Simulation summary

Compound & Symmetry & Functional & Remark & Enthalpy of mixing ΔH_mix from the Cc end members LiGaSTe and LiGaSSe [meV/atom] \\
\hline
Li4Ga4S4Te3Se & P1 & r²SCAN+SOC & doubtful: it includes the strain energy of another functional's geometry & 5.080 \\